amorphous HfO2 film on amorphous SiO2, O atom (bonded to 1 Si at 1.67 Å and 2 Hf at 2.03 to 2.25 Å; 2.9 Å from the defect's centre; 0.2 Å into the amorphous SiO2 from the interface) at an O vacancy with added F (charge +1; 1.2 Å into the amorphous HfO2 from the interface) in a stack by r2SCAN ΔSCF on HSE06 geometries (remark: atoms' shifts narrowly missed their lab check; one small model of the interface; includes a wider rearrangement of the stack; includes this model's interface dipole) -> O 1s BE shift (reference: mean peak position inside the amorphous HfO2, defect absent) 1.40 eV
amorphous Ga-Zn-O with Ga:Zn = 1:5, O atom (neighbours Ga at 1.80 Å (which has 4 O), Zn at 1.89 Å (4 O), Zn at 1.98 Å (4 O)), defect-free, quenched sample 3 by HSE06 ΔSCF on r2SCAN geometries (remark: not checked against measurements; a learned potential made the glass) -> O 1s XPS binding energy shift vs. the mean over O atoms in the defect-free film -0.38 eV
adsorbate-free Co(0001), O atom (bonded to H and C, and to Co of the surface) of intact adsorbed BuOH, coverage 1.19 per nm² by RPBE ΔSCF on r2SCAN+rVV10 geometries (remark: not checked against measurements) -> core-level O 1s binding-energy shift (relative to O bonded to H and C in gaseous BuOH, after adding the adsorbate-free surface's work function) -0.78 eV
monoclinic hafnium(IV) oxide, Al–La complex (Al_Hf–La_Hf), charge -2, atom: O with 1 Al at 1.83 Å, 1 Hf at 2.06 Å and 1 La at 2.30 Å, 1.8 Å from the defect by PBEsol ΔSCF on r2SCAN geometries (remark: such values missed their lab check) -> O 1s core-level shift relative to the same site in the perfect crystal -0.99 eV, ΔEB(O 1s) relative to the perfect-crystal O site average -1.23 eV
amorphous indium gallium zinc oxide with an atomic ratio of In:Ga:Zn = 3:2:1, O atom (neighbours Ga at 1.88 Å (which has 5 O), Zn at 1.98 Å (4 O), In at 2.12 Å (6 O), Ga at 2.22 Å (5 O)), defect-free, quenched sample 4 by LAK ΔSCF on r2SCAN geometries (remark: not checked against measurements; a learned potential made the glass) -> O 1s XPS binding energy shift vs. the mean over O atoms in the defect-free film -0.03 eV
SiO2 on the polar faces of GaN, O atom (bonded to 3 Si at 1.74 to 1.97 Å; 2.3 Å from the defect's centre; 1.4 Å into the amorphous SiO2 from the interface at the N face (000-1) of GaN) at an O vacancy (charge 0; 2.7 Å into the amorphous SiO2 from the interface at the N face (000-1) of GaN) in a stack by r2SCAN ΔSCF on HSE06 geometries (remark: atoms' shifts narrowly missed their lab check; one small model of the interface) -> O 1s BE shift (reference: mean peak position inside the amorphous SiO2, defect absent) 0.98 eV
amorphous indium gallium zinc oxide with an atomic ratio of In:Ga:Zn = 2:3:1, O atom (neighbours Ga at 1.99 Å (which has 5 O), Ga at 2.04 Å (5 O), In at 2.13 Å (4 O), In at 2.20 Å (6 O); 2.48 Å from the defect) at interstitial H (charge -1; as H on metal; nearest metals Ga at 1.7 Å, In at 1.9 Å, Ga at 2.8 Å, Ga at 3.0 Å and Ga at 3.0 Å) by LAK ΔSCF on r2SCAN geometries (remark: not checked against measurements; a learned potential made the glass; usually not the lowest form at this charge; without the cell's charged background, about 0.2 eV higher per unit of positive charge) -> O 1s XPS binding energy shift vs. the mean over O atoms in the defect-free film -0.28 eV
amorphous Ga-Zn oxide (Ga:Zn = 1:1), O atom (of a hydroxyl; neighbours Zn at 1.92 Å (which has 4 O), Zn at 2.11 Å (4 O), Zn at 2.21 Å (4 O); H at 0.976 Å; 0.98 Å from the defect) at interstitial H (charge +1; as a hydroxyl; nearest metals Zn at 2.4 Å, Zn at 2.4 Å, Zn at 2.4 Å, Zn at 2.7 Å and Ga at 2.7 Å) by LAK ΔSCF on r2SCAN geometries (remark: a learned potential made the glass; without the cell's charged background, about 0.2 eV higher per unit of positive charge) -> O 1s XPS binding energy shift vs. the mean over O atoms in the defect-free film 1.75 eV